DFT results

the aqueous cleavage of the Si-N bond of Si(NH2)(OH)2-N(SiH3)2 (a cluster model of silicon nitride) by HF with HCl, 3 further explicit waters, etchant at 1 mol/L, its parts already together, associative path by ωB97M-V/SMD//B3LYP-D4 (remark: this method missed its lab check) → electronic energy of the reactant complex relative to the separated reactants -103.8 kJ/mol, electronic energy of the first transition state relative to the separated reactants (Si-F forms) -83.0 kJ/mol, electronic energy of the first intermediate relative to the separated reactants (adduct) -131.1 kJ/mol, electronic energy of the second transition state relative to the separated reactants (H transfer) -103.5 kJ/mol, electronic energy of the second intermediate relative to the separated reactants (adduct) -143.0 kJ/mol, electronic energy of the third transition state relative to the separated reactants (Si-N breaks) -124.9 kJ/mol
SiGe cluster model Ge(SiH3)3-H undergoing Ge-H oxidation by aqueous ClO⁻, 3 extra explicit waters, c(etchant) = 1 mol/L, oxidation in one step by ωB97M-V/SMD//B3LYP-D4 (remark: this method missed its lab check) → electronic energy of the reactant complex relative to the separated reactants -31.6 kJ/mol, electronic energy of the transition state relative to the separated reactants (Ge-O forms, H-O forms, Ge-H breaks and O-Cl breaks) 69.9 kJ/mol, electronic energy of the product complex relative to the separated reactants -376.5 kJ/mol
breaking of the Al-O bond in a cluster model of Al2O3, AlCl2(H2O)-OAl(OH)2(H2O), on reaction with HCl in the aqueous phase, route starting with metal binding of the new group, in 1 M pre-associated etchant with 3 extra explicit solvent waters by ωB97M-V/SMD//B3LYP-D4 (remark: this method missed its lab check; includes the metal's uptake of water; the metal may hold too few waters; forms with a further bridge, which can be much lower, were left out) → electronic energy of the reactant complex relative to the separated reactants -127.9 kJ/mol, electronic energy of the first transition state relative to the separated reactants (Al-Cl forms and H transfer) -92.2 kJ/mol, electronic energy of the intermediate relative to the separated reactants (with the bond whole and a new group other than water on the metal) -112.0 kJ/mol, electronic energy of the second transition state relative to the separated reactants (Al-O breaks) -65.4 kJ/mol, electronic energy of the product complex relative to the separated reactants -88.5 kJ/mol
NH3-promoted aqueous-phase hydrolysis of the Si-O linkage in the Si(OSiH3)3-OSiH3 cluster representing SiO2, 3 added explicit waters, c(etchant) = 1 mol/L, along the associative path by ωB97M-V/SMD//B3LYP-D4 (remark: this method missed its lab check) → electronic energy of the reactant complex relative to the separated reactants -31.6 kJ/mol, electronic energy of the first transition state relative to the separated reactants (Si-O forms and H transfer) -10.5 kJ/mol, electronic energy of the intermediate relative to the separated reactants (adduct) -59.8 kJ/mol, electronic energy of the second transition state relative to the separated reactants (Si-O breaks) -16.7 kJ/mol, electronic energy of the product complex relative to the separated reactants -51.0 kJ/mol
breaking of the Ti-O bond in a cluster model of TiO2, Ti(OH)3-OTi(OH)3, on reaction with H3PO4 in the aqueous phase, explicit solvation +1 H₂O, etchant 1 mol·L⁻¹, initial binding of the incoming group at the metal by ωB97M-V/SMD//B3LYP-D4 (remark: this method missed its lab check; includes the metal's uptake of water; the metal may hold too few waters; forms with a further bridge, which can be much lower, were left out) → electronic energy of the reactant complex relative to the separated reactants -84.3 kJ/mol, electronic energy of the first transition state relative to the separated reactants (Ti-O forms) -80.1 kJ/mol, electronic energy of the first intermediate relative to the separated reactants (with the bond whole and a new group other than water on the metal) -126.7 kJ/mol, electronic energy of the second transition state relative to the separated reactants (H transfer) -62.5 kJ/mol, electronic energy of the second intermediate relative to the separated reactants (with the bond whole and a new group other than water on the metal) -110.2 kJ/mol, electronic energy of the third transition state relative to the separated reactants (Ti-O forms) -74.3 kJ/mol
Ge–O bond cleavage in Ge(OH)3-OGe(OH)3 (a cluster model of GeO2) by HF2⁻ in aqueous solution, 6 added explicit waters, c(etchant) = 1 mol/L, along the associative path by ωB97M-V/SMD//B3LYP-D4 (remark: this method missed its lab check) → electronic energy of the reactant complex relative to the separated reactants -66.8 kJ/mol, electronic energy of the first transition state relative to the separated reactants (Ge-F forms) -52.9 kJ/mol, electronic energy of the first intermediate relative to the separated reactants (adduct) -79.9 kJ/mol, electronic energy of the second transition state relative to the separated reactants (H transfer) -60.9 kJ/mol, electronic energy of the second intermediate relative to the separated reactants (adduct) -67.6 kJ/mol, electronic energy of the product complex relative to the separated reactants -104.8 kJ/mol
Ge–Si bond cleavage in GeH2(OH)-SiH3 (a cluster model of SiGe) by NH2O⁻ in aqueous solution, 3 added explicit waters, c(etchant) = 1 mol/L, along the associative path by ωB97M-V/SMD//B3LYP-D4 (remark: this method missed its lab check) → electronic energy of the reactant complex relative to the separated reactants -49.7 kJ/mol, electronic energy of the first transition state relative to the separated reactants (Ge-O forms and H transfer) -28.9 kJ/mol, electronic energy of the first intermediate relative to the separated reactants (adduct) -51.0 kJ/mol, electronic energy of the second transition state relative to the separated reactants (Ge-Si breaks) 23.0 kJ/mol, electronic energy of the second intermediate relative to the separated reactants (with the bond broken and a new group on the center) 13.3 kJ/mol, electronic energy of the third transition state relative to the separated reactants (H transfer) 36.8 kJ/mol
breaking of the Ge-Se bond in a cluster model of GeSe, GeH2(OH)-SeGeH3, on reaction with HBr in the aqueous phase, explicit solvation by 3 extra waters, 1 molar etchant in preassociated form, direct channel, not via an adduct by ωB97M-V/SMD//B3LYP-D4 (remark: this method missed its lab check) → electronic energy of the reactant complex relative to the separated reactants -46.2 kJ/mol, electronic energy of the product complex relative to the separated reactants -5.0 kJ/mol
the aqueous cleavage of the Si-C bond of Si(OH)2F-CH2SiH3 (a cluster model of SiC or SiCO) by H3PO4, 3 further explicit waters, etchant at 1 mol/L, associative path by ωB97M-V/SMD//B3LYP-D4 (remark: this method missed its lab check) → electronic energy of the reactant complex relative to the separated reactants -42.4 kJ/mol, electronic energy of the first transition state relative to the separated reactants (Si-O forms) -28.0 kJ/mol, electronic energy of the intermediate relative to the separated reactants (adduct) -29.9 kJ/mol, electronic energy of the second transition state relative to the separated reactants (Si-C breaks and 2 H transfers) 99.1 kJ/mol, electronic energy of the product complex relative to the separated reactants -115.1 kJ/mol
breaking of the Hf-O bond in a cluster model of HfO2, Hf(OH)3-OHf(OH)3, on reaction with HF in the aqueous phase, pathway with the entering group first bound to the metal, at 1 M etchant with 4 more explicit waters by ωB97M-V/SMD//B3LYP-D4 (remark: this method missed its lab check; includes the metal's uptake of water; the metal may hold too few waters; forms with a further bridge, which can be much lower, were left out) → electronic energy of the reactant complex relative to the separated reactants -199.3 kJ/mol, electronic energy of the first transition state relative to the separated reactants (Hf-F forms) -168.8 kJ/mol, electronic energy of the first intermediate relative to the separated reactants (with the bond whole and a new group other than water on the metal) -247.5 kJ/mol, electronic energy of the second transition state relative to the separated reactants (2 H transfers) -177.0 kJ/mol, electronic energy of the second intermediate relative to the separated reactants (with the bond whole and a new group other than water on the metal) -192.5 kJ/mol, electronic energy of the third transition state relative to the separated reactants (Hf-O breaks) -185.3 kJ/mol
Ti-N bond-breaking reaction in wet etching of an oxidized titanium nitride surface (modeled as the cluster Ti(OH)3-NH2) by aqueous HF, pathway with the entering group first bound to the metal, at 1 M etchant with 3 more explicit waters by ωB97M-V/SMD//B3LYP-D4 (remark: this method missed its lab check; includes the metal's uptake of water; the metal may hold too few waters) → electronic energy of the reactant complex relative to the separated reactants -91.6 kJ/mol, electronic energy of the first transition state relative to the separated reactants (Ti-F forms) -69.0 kJ/mol, electronic energy of the second transition state relative to the separated reactants (Ti-N breaks) -79.5 kJ/mol
the aqueous cleavage of the Si-Ge bond of Si(GeH3)(OH)F-GeH3 (a cluster model of SiGe) by F⁻, 3 further explicit waters, etchant at 1 mol/L, associative path by ωB97M-V/SMD//B3LYP-D4 (remark: this method missed its lab check) → electronic energy of the reactant complex relative to the separated reactants -51.1 kJ/mol, electronic energy of the first transition state relative to the separated reactants (Si-F forms) -50.8 kJ/mol, electronic energy of the first intermediate relative to the separated reactants (adduct) -73.3 kJ/mol, electronic energy of the second transition state relative to the separated reactants (Si-Ge breaks) -44.8 kJ/mol, electronic energy of the second intermediate relative to the separated reactants (with the bond broken and a new group on the center) -54.9 kJ/mol, electronic energy of the third transition state relative to the separated reactants (H transfer) -34.1 kJ/mol
the aqueous cleavage of the Ge-O bond of Ge(GeH3)2(OH)-OGeH3 (a cluster model of germanium's native oxide) by H2O2 (keeping its O-O bond), 3 further explicit waters, etchant at 1 mol/L, associative path by ωB97M-V/SMD//B3LYP-D4 (remark: this method missed its lab check) → electronic energy of the reactant complex relative to the separated reactants -51.1 kJ/mol, electronic energy of the first transition state relative to the separated reactants (Ge-O forms and 2 H transfers) 28.9 kJ/mol, electronic energy of the first intermediate relative to the separated reactants (adduct) 20.2 kJ/mol, electronic energy of the second transition state relative to the separated reactants (H transfer) 24.7 kJ/mol, electronic energy of the second intermediate relative to the separated reactants (adduct) 17.1 kJ/mol, electronic energy of the third transition state relative to the separated reactants (Ge-O breaks and 2 H transfers) 38.7 kJ/mol
hydrolytic cleavage of the silicon–oxygen bond of the SiO2 model compound Si(OH)F2-OSiH3 by H2O in an aqueous medium, 1 extra explicit H2O, pure water, associative mechanism by ωB97M-V/SMD//B3LYP-D4 (remark: this method missed its lab check) → electronic energy of the reactant complex relative to the separated reactants -31.7 kJ/mol, electronic energy of the first transition state relative to the separated reactants (Si-O forms) -17.2 kJ/mol, electronic energy of the first intermediate relative to the separated reactants (adduct) -25.3 kJ/mol, electronic energy of the second transition state relative to the separated reactants (H transfer) 10.7 kJ/mol, electronic energy of the second intermediate relative to the separated reactants (adduct) 4.1 kJ/mol, electronic energy of the third transition state relative to the separated reactants (H transfer) 3.7 kJ/mol